With r²SCAN+rVV10, we obtain for a Ni₃S₂(101̄1)/AlP(110) stack a shortest interatomic distance across the interface of 2.28 Å and a dipole-induced potential shift at the interface of 0.0456 eV.

With r²SCAN+rVV10, we obtain for R-3c NaNO3(0001) on Fd-3m Si(111) a shortest interatomic distance across the interface of 1.57 Å.

Calculations on an Au(111)/LaAsTe(001) stack with r²SCAN+rVV10 yield a shortest interatomic distance across the interface of 2.73 Å and a dipole-induced potential shift at the interface of 1.31 eV.

With r²SCAN+rVV10, we obtain for a CrSb(101̄1)/TlBr(110) stack, coincidence cell 2 a shortest interatomic distance across the interface of 2.49 Å and a dipole-induced potential shift at the interface of -0.457 eV.

With r²SCAN+rVV10, we obtain for a Ca₂SnO₄(010)/cubic C(111) stack a shortest interatomic distance across the interface of 1.39 Å.

Calculations on P-3m1 Zr5Te6(11-20) on R-3m GeSb2Te4(0001) with r²SCAN+rVV10 yield a shortest interatomic distance across the interface of 2.86 Å and a dipole-induced potential shift at the interface of -0.353 eV.

With r²SCAN+rVV10, we obtain for an Al(110)/Ca₃PN(110) stack, coincidence cell 2 a shortest interatomic distance across the interface of 1.85 Å and a dipole-induced potential shift at the interface of 2.90 eV.

With r²SCAN+rVV10, we obtain for a Ni(110)/LiAlGe(110) stack a shortest interatomic distance across the interface of 2.42 Å and a dipole-induced potential shift at the interface of 0.438 eV.

Calculations on Pm-3m HfRu(100) on I222 Ag2BaSnS4(001) with r²SCAN+rVV10 yield a shortest interatomic distance across the interface of 2.55 Å and a dipole-induced potential shift at the interface of 0.166 eV.

With r²SCAN+rVV10, we obtain for R-3c Al2O3(01-12) on P3221 SiO2(10-11), fit 2 a shortest interatomic distance across the interface of 1.62 Å.

Calculations on Pnma NiSi(001) on P-3m1 Nd2O2S(0001) with r²SCAN+rVV10 yield a shortest interatomic distance across the interface of 1.71 Å and a dipole-induced potential shift at the interface of 1.80 eV.

With r²SCAN+rVV10, we obtain for I4122 CdAs2(100) on Fd-3m C(111) a shortest interatomic distance across the interface of 2.06 Å.